Simulation summary

Formula	Space group	Case	Functional	Result
Fe8Co16Sn7Si	Fm-3m	-	r2SCAN meta-GGA	volume 13 Å³/atom
zirconium(II) chloride	P-1	-	r²SCAN+rVV10	magnetic moment 0.0 μB/atom
Ce2N	R-3m	-	r2SCAN meta-GGA	largest atomic moment 0.96 μB; magnetisation 0.00 T; size of the spin polarisation at Fermi level 0.00 %; lead of parallel spins over the best other order -8 meV per magnetic atom
CsAgHg2Si2Te6	P2/c	-	r²SCAN+rVV10	volume 36 Å³/atom
Ni4VW3O16	P2	-	r2SCAN meta-GGA	largest atomic moment 1.71 μB; magnetisation 0.00 T; size of the spin polarisation at Fermi level 0.00 %; lead of parallel spins over the best other order -4 meV per magnetic atom
Bi3B5O12	Pnma	-	HSE06+D3	computed least direct gap 5.00 eV; computed band gap with spin-orbit coupling 4.37 eV; density 6.28 g/cm³; energy above competing phases 18 meV/atom
ordered Hg0.25Cd0.75In2Se4	P-4	-	r²SCAN+rVV10	magnetic moment 0.0 μB/atom
YInHfS4	Cmcm	-	r2SCAN meta-GGA	computed band gap 1.1 eV
Hf5Ti2N8	C2/m	-	r2SCAN meta-GGA	density 10.54 g/cm³; energy above competing phases 10 meV/atom; cohesive energy 7.23 eV/atom; states at Fermi level 0.24 per eV per atom
BaLa2O4(100) slab	Fd-3m	-	HSE06, as a correction to r²SCAN	ionisation energy by HSE06 4.70 eV; electron affinity by HSE06 -0.14 eV
ErMgNi	P-62m	spin-paired calculation	r2SCAN meta-GGA	formation energy -0.3 eV/atom
Zr2Pd2N	P-3m1	-	r2SCAN meta-GGA	density 8.60 g/cm³; energy above competing phases 277 meV/atom; cohesive energy 5.86 eV/atom; states at Fermi level 0.62 per eV per atom
Ta6In3C4	R3m	-	r2SCAN meta-GGA	volume 15 Å³/atom
Y4Pt9Al24(001) slab	C2/m	-	r2SCAN meta-GGA	work function 4.4 eV
NaZr6C2(0001) slab	P-3m1	-	r2SCAN meta-GGA	work function 3.2 eV
Mg3BN3	P4/mmm	-	HSE06 hybrid DFT	computed least direct gap 1.50 eV